Computed values

DFT (r2SCAN) run on NiCuZnSn (space group F-43m), (110) surface (remark: on (110), next to Ni and Zn) finished: r²SCAN co-adsorption energy of adjacent H₂ fragments = -0.12 eV
r2SCAN+rVV10 run on monoclinic CdHg₂Se₃ (space group #9) finished: volume = 28.8 Å³/atom
DFT (r2SCAN) run on hexagonal BaKMoO₆Sc (space group #186) finished: B0 = 101 GPa
HSE06+D3 run on orthorhombic ClF₂Sc (space group #63) finished: magnetization M = 0.00 Bohr magnetons per atom
rev-vdW-DF2 run on monoclinic C₄I₂Y₃ (space group #13) finished: volume = 21.1 Å³/atom
DFT (r2SCAN) run on rhombohedral Ga₂Se₄Zr(0001) surface (space group #160) finished: specific surface energy = 0.03 J m-2
hybrid DFT (HSE06) run on Ba3SnO4 (space group Pmn21) finished: volume = 20.2 Å³/atom
DFT (r2SCAN) run on Lu2Mo3O12 (space group P-421m) finished: E_form = -2.69 eV/atom
DFT (r2SCAN) run on tetragonal CMn₂ (space group #87) finished: calculated density = 5.72 g cm⁻³, formation energy with respect to competing phases = 197 meV/atom, cohesive energy of the solid = 4.57 eV/atom, total DOS at the Fermi energy = 0.44 per eV per atom
DFT (r2SCAN) run on rhombohedral AlNZr₆ (space group #148) finished: modulus of rigidity = 44 GPa, Young's modulus of elasticity = 118 GPa
DFT (r2SCAN) run on monoclinic AgKO₆V₂ (space group #15) finished: volume = 15.0 Å³/atom
r2SCAN+rVV10 run on tetragonal Mg₅P₁₀Si₂Sn₃(120) surface (space group #82) finished: specific surface energy = 1.07 J m-2
DFT (r2SCAN) run on LaCu3Al2Ta2O12 (space group Pn-3), neutral O vacancy, O-rich finished: defect formation energy = 4.72 eV
DFT (r2SCAN) run on ZrSb2 (space group I4/mcm) finished: magnetization M = 0.00 Bohr magnetons per atom
DFT (r2SCAN) run on monoclinic Ge₂Si₁₁Th₇ (space group #6) finished: magnetization M = 0.00 Bohr magnetons per atom
r2SCAN+rVV10 run on monoclinic Bi₂C₄KSe (space group #10) finished: B0 = 55 GPa
DFT (r2SCAN) run on rhombohedral As₂PaRb (space group #166), elements: metals finished: minimum swap energy ΔE_swap over pairs of unlike atoms = 4.75 eV
DFT (r2SCAN) run on Ti11MoSn6 (space group P-31m) finished: volume = 18.1 Å³/atom
DFT (r2SCAN) run on orthorhombic Mo₂N₄Ta (space group #51) finished: magnetization M = 0.00 Bohr magnetons per atom
r2SCAN+rVV10 run on rhombohedral O₂₅P₆Si₅ (space group #148) finished: volume = 11.9 Å³/atom
DFT (r2SCAN) run on trigonal KN₁₆Ta₁₂ (space group #164) finished: volume = 13.7 Å³/atom
r2SCAN+rVV10 run on Cr2ZrTe4 (space group P-3m1) finished: max. atomic moment = 3.30 μB, magnetic polarization J = 0.42 T, magnitude of the spin polarization at the Fermi level = 31 %, E(lowest non-FM order) − E(FM) = 6 meV per magnetic atom
r2SCAN+rVV10 run on alpha-BaZn2As2 (space group Pnma) finished: magnetization M = 0.00 Bohr magnetons per atom
r2SCAN+rVV10 run on alpha-HgI2 (space group P42/nmc), (114) surface finished: specific surface energy = 0.21 J m-2
r2SCAN+rVV10 run on rhombohedral AlO₆Sc₃ (space group #148) finished: E_form = -3.78 eV/atom
r2SCAN+rVV10 run on monoclinic AlAs₂In₃Sb₂ (space group #5) finished: volume = 29.7 Å³/atom
r2SCAN+rVV10 run on tetragonal As₃Ba₂La₃S₂ (space group #139) finished: modulus of rigidity = 36 GPa, Young's modulus of elasticity = 89 GPa
DFT (r2SCAN) run on trigonal AgC₃S₆Zr₆ (space group #162) finished: calculated density = 4.90 g cm⁻³, formation energy with respect to competing phases = 145 meV/atom, cohesive energy of the solid = 6.16 eV/atom, total DOS at the Fermi energy = 0.17 per eV per atom
DFT (r2SCAN) run on ZnRe3N6 (space group P63/mcm), (10-16) surface finished: workfunction = 5.73 eV
r2SCAN+rVV10 run on rhombohedral AgCuPd₂(10-17) surface (space group #166) finished: specific surface energy = 1.75 J m-2
hybrid DFT (HSE06) run on thortveitite-type In₂O₇Si₂ finished: electron complexity factor (HSE06) = 1, smallest principal electron effective mass (HSE06) = 0.37 m₀, HSE06 electron effective mass along the heaviest direction = 0.43 m₀, assured Nv*K* for electrons (HSE06) = 1, assured m*_DOS,e (HSE06) = 0.38 m₀, smallest vertical energy difference, up to 5 eV, between the electron band and the next band near the conduction band edge in HSE06 = 3.52 eV
r2SCAN+rVV10 run on rhombohedral S₅Se₃Sn₄ (space group #160) finished: magnetization M = 0.00 Bohr magnetons per atom